Computed values

When the band of the bend of CH bonded to two C and three W (mixed with the bend of CH bonded to two C and W; the highest in wavenumber of 3 such; one mode per cell) at the reacting site after the step RuCp2 → Ru(C5H5)* + C5H5* on uncovered (110) face of tungsten (supercell cross-section 1.1 nm²) is calculated with DFT (PBEsol) (remark: not checked against measurements; the product may have lower forms), the infrared intensity I<sub>⊥</sub> (per cell, field perpendicular to the surface plane) is 0.0 km/mol.

When the band of the Si-O stretch of OH bonded to Si (the lower in wavenumber of 2 such; 2 modes per cell) at the reacting site after the step O-H* + SiMe3(OMe) → O-SiMe2(OMe)* + CH4 on amorphous SiO<sub>2</sub> surface carrying 4.1 × 10¹⁴ OH/cm² (supercell cross-section 1.5 nm²) is calculated with DFT (PBEsol) (remark: not checked against measurements; one small patch, and a learned potential made the glass; the product may have lower forms), the infrared intensity I<sub>⊥</sub> (per cell, field perpendicular to the surface plane) is 16 km/mol.

We ran rev-vdW-DF2 on the band of the antisymmetric Pt-O stretch of O bonded to three Pt (2 modes per cell) at the reacting site after the step MoO2Cl2 → MoOCl2* + O* on uncovered (111) face of platinum (supercell cross-section 1.1 nm²) (remark: not checked against measurements; the product may have lower forms) and found that its infrared intensity I<sub>⊥</sub> (per cell, field perpendicular to the surface plane) is 0.0 km/mol.

We ran rev-vdW-DF2 on the band of the symmetric Ru-C stretch of CH2 bonded to C and three Ru (mixed with the skeletal bend at Ru bonded to C and 9 Ru; one mode per cell) at the reacting site after the step ZnEt2 → ZnEt* + Et* on uncovered (0001) face of ruthenium (supercell cross-section 1.0 nm²) (remark: not checked against measurements; the product may have lower forms) and found that its infrared intensity I<sub>⊥</sub> (per cell, field perpendicular to the surface plane) is 0.1 km/mol.

We ran rev-vdW-DF2 on the band of the bend of OH bonded to Al (the lower in wavenumber of 2 such; one mode per cell) at the reacting site after the step O-H* + HfCl4 → O-HfCl3* + HCl on hydroxylated (1-102) surface of α-Al<sub>2</sub>O<sub>3</sub> at OH coverages of 4.1 nm⁻² (terminal) and 4.1 nm⁻² (bridging) (supercell cross-section 1.2 nm²) (remark: not checked against measurements; the product may have lower forms) and found that its infrared intensity I<sub>⊥</sub> (per cell, field perpendicular to the surface plane) is 2.0 km/mol.

We ran DFT (PBEsol) on the band of the Si-N stretch of N bonded to two C and Si (mixed with the N-C stretch of CH3 bonded to N; N-C stretch of CH2 bonded to C and N; one mode per cell) at the reacting site after the step Si-H* + Hf(NEtMe)4 → Si-NEtMe* + HfH(NEtMe)3 on H-passivated Si(100)-2×1 surface made up of H–Si–Si–H dimers (supercell cross-section 1.2 nm²) (remark: not checked against measurements; the product may have lower forms) and found that its infrared intensity I<sub>⊥</sub> (per cell, field perpendicular to the surface plane) is 6.8 km/mol.

We ran DFT (PBEsol) on the band of the antisymmetric N-H stretch of NH2 bonded to Si (2 modes per cell) at the reacting site after the step N-H* + HfCl4 → N-HfCl3* + HCl on β-Si3N4(10-10) with 4.5 NH2 and 4.5 NH per nm² (1.3 nm² cell) (remark: not checked against measurements; the product may have lower forms) and found that its infrared intensity I<sub>⊥</sub> (per cell, field perpendicular to the surface plane) is 0.2 km/mol.

When the band of the bend of OH bonded to Mo and two Zr (mixed with the bend of OH bonded to two Zr; the higher in wavenumber of 2 such; one mode per cell) at the reacting site after the step O-H* + MoO2Cl2 → O-MoO2Cl* + HCl on hydroxylated m-ZrO<sub>2</sub>(001) with 7.5 bridging OH/nm² (supercell cross-section 1.1 nm²) is calculated with DFT (PBEsol) (remark: not checked against measurements; the product may have lower forms), the infrared intensity I<sub>⊥</sub> (per cell, field perpendicular to the surface plane) is 39 km/mol.

We ran DFT (PBEsol) on the band of the bend of NH bonded to two Mo and N (the higher in wavenumber of 2 such; one mode per cell) at the reacting site after the step N2H4 → NHNH2* + H* (N2H4 dissociates at a bond to H) on Mo(110), with half a layer of O in threefold hollows (2×1) (1.1 nm² cell) (remark: not checked against measurements; the product may have lower forms) and found that its infrared intensity I<sub>⊥</sub> (per cell, field perpendicular to the surface plane) is 0.0 km/mol.

We ran rev-vdW-DF2 on the band of the O-H stretch of weakly hydrogen-bonded OH bonded to three Zn (one mode per cell) at the reacting site after the step O-H* + SiMe3(NMe2) → O-SiMe3* + HNMe2 on hydroxylated wurtzite ZnO(0001), with 5.6 bridging OH per nm² (1.1 nm² cell) (remark: not checked against measurements; the slab has an unscreened polarization field; the product may have lower forms) and found that its infrared intensity I<sub>⊥</sub> (per cell, field perpendicular to the surface plane) is 13 km/mol.

We ran rev-vdW-DF2 on the band of the bend of CH bonded to two C and Ru (mixed with the C-C stretch of CH bonded to two C and Ru; the 2nd highest in wavenumber of 4 such; 2 modes per cell) at the reacting site after the step O-H* + Ru(EtCp)(dmpd) → O-Ru(EtCp)* + Hdmpd (dmpd = 2,4-dimethylpentadienyl) on hydroxylated (-111) surface of monoclinic HfO<sub>2</sub> with 2.3 terminal OH/nm² and 2.3 bridging OH/nm² (supercell cross-section 1.3 nm²) (remark: not checked against measurements; the product may have lower forms) and found that its infrared intensity I<sub>⊥</sub> (per cell, field perpendicular to the surface plane) is 0.2 km/mol.

We ran r2SCAN+rVV10 on the band of the symmetric C-H stretch of CH3 bonded to N (2 modes per cell) at the reacting site after the step SiMe3(NMe2) → SiMe3* + NMe2* on uncovered (110) face of copper (supercell cross-section 1.1 nm²) (remark: not checked against measurements; the product may have lower forms) and found that its infrared intensity I<sub>⊥</sub> (per cell, field perpendicular to the surface plane) is 22 km/mol.

We ran DFT (PBEsol) on the band of the O-H stretch of OH bonded to Ga and In (one mode per cell) at the reacting site before the step O-H* + O-AlMe2* → (O)2AlMe* + CH4 (earlier: AlMe3 monomer binds at O-H and loses Me as CH4) on amorphous InGaZnO<sub>4</sub> surface carrying 6.9 × 10¹⁴ OH/cm² (supercell cross-section 1.2 nm²) (remark: not checked against measurements; one small patch, and a learned potential made the glass) and found that its infrared intensity I<sub>⊥</sub> (per cell, field perpendicular to the surface plane) is 25 km/mol.

We ran r2SCAN+rVV10 on the band of the Ge-Cl stretch of Cl bonded to Ge (9 modes per cell) on Ge(111) with each topmost Ge atom capped by a single Cl (supercell cross-section 1.2 nm²) (remark: not checked against measurements) and found that its infrared intensity I<sub>⊥</sub> (per cell, field perpendicular to the surface plane) is 53 km/mol.

When the band of the antisymmetric C-H stretch of CH3 bonded to Si (6 modes per cell) at the reacting site after the step N-H* + SiMe3(NMe2) → N-SiMe3* + HNMe2 on GaN(10-10) fully covered with Ga–NH<sub>2</sub> and N–H groups (one adsorbate per top-layer Ga or N) (supercell cross-section 1.0 nm²) is calculated with rev-vdW-DF2 (remark: not checked against measurements; the product may have lower forms), the infrared intensity I<sub>⊥</sub> (per cell, field perpendicular to the surface plane) is 19 km/mol.

We ran rev-vdW-DF2 on the band of the Ir-C stretch of CH2 bonded to C and Ir (2 modes per cell) at the reacting site after the step ZnEt* → Zn* + Et* (earlier: ZnEt2 dissociates at its bond to Et) on uncovered (111) face of iridium (supercell cross-section 1.0 nm²) (remark: not checked against measurements; the product may have lower forms) and found that its infrared intensity I<sub>⊥</sub> (per cell, field perpendicular to the surface plane) is 0.3 km/mol.

When the band of the antisymmetric deformation of CH3 bonded to Si (mixed with the antisymmetric deformation of CH3 bonded to N; 6 modes per cell) at the reacting site after the step SiMe3(NMe2) → SiMe3* + NMe2* on uncovered (111) face of silver (supercell cross-section 1.2 nm²) is calculated with r2SCAN+rVV10 (remark: not checked against measurements; the product may have lower forms), the infrared intensity I<sub>⊥</sub> (per cell, field perpendicular to the surface plane) is 3.3 km/mol.

When the band of the antisymmetric Al-N stretch of N bonded to three Al and Hf (the 3rd highest in wavenumber of 3 such; one mode per cell) at the reacting site after the step Hf(NMe2)4 → Hf(NMe2)3* + NMe2* on bare (10-10) facet of AlN (supercell cross-section 0.9 nm²) is calculated with HSE06-D3(BJ) (remark: not checked against measurements; this method's intensities are noisy here, and weak ones by twofold or more; the product may have lower forms), the infrared intensity I<sub>⊥</sub> (per cell, field perpendicular to the surface plane) is 2.2 km/mol.

When the band of the torsion of CH3 bonded to three Rh (one mode per cell) at the reacting site after the step InMe3 → InMe2* + Me* on uncovered (111) face of rhodium (supercell cross-section 1.0 nm²) is calculated with r2SCAN+rVV10 (remark: not checked against measurements; the product may have lower forms), the infrared intensity I<sub>⊥</sub> (per cell, field perpendicular to the surface plane) is 0.0 km/mol.

When the band of the rock of SiH3 bonded to Si (2 modes per cell) at the reacting site after the step Si2H6(g) → Si2H5* + H* (at the two atoms of one dimer (bare Si and bare Si)) on clean Si<sub>0.5</sub>Ge<sub>0.5</sub>(001)(2×1) (supercell cross-section 2.5 nm²) is calculated with rev-vdW-DF2 (remark: not checked against measurements; the product may have lower forms), the infrared intensity I<sub>⊥</sub> (per cell, field perpendicular to the surface plane) is 7.1 km/mol.